{"compound": "BaTaS3", "system": "(10-10) film, about 12 Å thick", "method": "PBE", "unit-cell edge length a [angstrom]": 5.733, "length of lattice vector b [angstrom]": 6.935, "mean NN distance [angstrom]": 2.634, "vertical distance between the top and bottom atoms [angstrom]": 10.13}
{"compound": "Ga6P2As3Sb", "space_group": "No. 156", "system": "Si replacing Ga (site 1 of 6), 1-in-18 replacement", "method": "PBEsol", "unit-cell edge length a [angstrom]": 3.996, "c lattice constant [angstrom]": 19.71, "⟨d⟩ from the doped site to its 4 NNs [angstrom]": 2.394, "ΔV_atom/V_atom [%]": -0.087}
{"compound": "HfSSe", "space_group": "No. 156", "system": "P replacing Se, 1-in-9 replacement", "method": "r2SCAN+D3(BJ)", "unit-cell edge length a [angstrom]": 3.673, "c lattice constant [angstrom]": 5.975, "⟨d⟩ from the doped site to its 3 NNs [angstrom]": 2.533, "ΔV_atom/V_atom [%]": -1.426}
{"compound": "Ti2VS4Se2", "space_group": "P3m1", "system": "Cl substituting for Se (site 2 of 2), 1 in 8", "method": "PBE+D3(BJ)", "unit-cell edge length a [angstrom]": 3.351, "c lattice constant [angstrom]": 17.01, "⟨d⟩ from the doped site to its 3 NNs [angstrom]": 2.485, "ΔV_atom/V_atom [%]": 0.558}